First-principles data

Calculations on rhombohedral Ca3Ag8Zn (R3m, No. 160) with r²SCAN yield an electric field gradient (EFG) Vzz at zinc nuclei of -0.41 ×10²¹ V/m², an asymmetry parameter of the electric field gradient at Zn of 0.00, an abs(CQ) for Zn of 1.22 MHz and a highest-frequency Zn NQR line of 0.365 MHz. Calculations on monoclinic La5Ti2O12 (C2/m, No. 12) with r²SCAN yield a d(log moment)/d(log volume) of 0.36 and a bulk modulus of 138 GPa.